Simulation summary

| crystal | case | functional | remark | result |
|---|---|---|---|---|
| aniline adsorbed on bare amorphous InGaZnO4 | 0.86 intact molecules per nm² | rev-vdW-DF2//r²SCAN+rVV10 | not checked against measurements; one small patch, and a learned potential made the glass | adsorption energy (negative if bound) -1.73 eV |
| adsorbed TaCl₃ on Al-terminated Al₃Ta(110) | - | r²SCAN+rVV10//rev-vdW-DF2 | the same calculation in rev-vdW-DF2 missed its lab check | adsorption energy (negative if bound) -3.90 eV; formation energy (against Ta(s), HCl(g) and H2(g)) -4.03 eV |